Computed values

Calculations on FrMg₄Sb₃ [P4/mmm, tetragonal] with r2SCAN+rVV10 shifted to the HSE06 gap yield a n_∞ of 2.88, a high-frequency relative permittivity of 8.27, a n(589 nm) of 3.35, an optical birefringence (λ → ∞) of 0.007, an optical anisotropy Δn (589 nm) of 0.012 and an absorption threshold for vertical transitions at α = 1 μm⁻¹ of 2.37 eV.

With r2SCAN+rVV10 shifted to the HSE06 gap, we obtain for KDyS₂ [R3̄m, rhombohedral] a n_∞ of 2.15, a high-frequency relative permittivity of 4.63, a n(589 nm) of 2.25, an optical birefringence (λ → ∞) of 0.101, an optical anisotropy Δn (589 nm) of 0.127 and an Abbe number of 16.